Computed values

Calculations on Sr₃WO₅Cl₂ (space group Cmcm, orthorhombic) with r2SCAN yield a CBM effective mass of 2.80 m_e. With r2SCAN, we obtain for calcium silver fluoride (CaAg₂F₈) (space group P4/mcc, tetragonal) a CBM effective mass of 2.40 m_e. With r2SCAN+rVV10, we obtain for potassium palladium telluride (K₂Pd₃Te₄) (space group Fmmm, orthorhombic) a CBM effective mass of 0.43 m_e. With r2SCAN+rVV10, we obtain for ordered In₀.₂₅Al₀.₇₅Sb (space group P4̄3m, cubic) a CBM effective mass of 0.30 m_e. Calculations on Fr3BeH5 (space group I4/mcm) with r2SCAN yield a CBM effective mass of 0.76 m_e. Calculations on thallium niobium vanadium chloride (TlNb₃VCl₁₁) (space group Pnma, orthorhombic) with r2SCAN+U yield a CBM effective mass of 47.00 m_e. With r2SCAN, we obtain for chromium nitride (CrN) (space group Cmcm, orthorhombic) a CBM effective mass of 1.10 m_e. Calculations on sodium lithium uranium selenide (Na₃LiU₃Se₈) (space group R3̄m, rhombohedral) with r2SCAN+rVV10 yield a CBM effective mass of 6.40 m_e. With r2SCAN, we obtain for calcium silver arsenide (CaAgAs) (space group P4/nmm, tetragonal) a CBM effective mass of 0.07 m_e. Calculations on LiCuSbO₄ (space group Imma, orthorhombic) with r2SCAN yield a CBM effective mass of 4.10 m_e. Calculations on Ba₂GeSb₄S₁₀ (space group P4₂/mbc, tetragonal) with r2SCAN+rVV10 yield a CBM effective mass of 0.46 m_e. Calculations on C24H24FeN6O2S2 (space group P-1) with r2SCAN+rVV10 yield a CBM effective mass of 3.70 m_e. With r2SCAN+U+rVV10, we obtain for cesium titanium bromide (Cs₂TiBr₄) (space group I4/mmm, tetragonal) a CBM effective mass of 5.00 m_e. Calculations on RhSeBr (space group P2₁/m, monoclinic) with r2SCAN+rVV10 yield a CBM effective mass of 0.47 m_e. Calculations on scandium telluride (Sc₂Te₃) (space group R3̄m, rhombohedral) with r2SCAN+rVV10 yield a CBM effective mass of 0.52 m_e. With r2SCAN+rVV10, we obtain for zinc indium fluoride (Zn₂InF₈) (space group P1̄, triclinic) a CBM effective mass of 5.20 m_e. With r2SCAN+rVV10, we obtain for C₁₆H₁₂ClNOS (space group P1̄, triclinic) a CBM effective mass of 8.10 m_e. With r2SCAN+U, we obtain for barium neodymium iron oxide (BaNdFe₂O₅) (space group P4/mmm, tetragonal) a CBM effective mass of 7.70 m_e. With r2SCAN+rVV10, we obtain for barium zinc hafnium selenide (Ba₂ZnHfSe₅) (space group Cmc2₁, orthorhombic) a CBM effective mass of 0.48 m_e. Calculations on RaNb2O6 (space group P21/c) with r2SCAN yield a CBM effective mass of 1.90 m_e. With r2SCAN, we obtain for PuCoSbH (space group P3m1, trigonal) a CBM effective mass of 4.70 m_e. With r2SCAN+U, we obtain for NH₄NaMnP₂O₇·3H₂O (space group Cc, monoclinic) a CBM effective mass of 0.51 m_e. With r2SCAN+rVV10, we obtain for BaAsS₂ (space group P2₁/c, monoclinic) a CBM effective mass of 0.78 m_e. With r2SCAN, we obtain for K₂Cd(SeO₃)₂ (space group R3̄m, rhombohedral) a CBM effective mass of 0.76 m_e.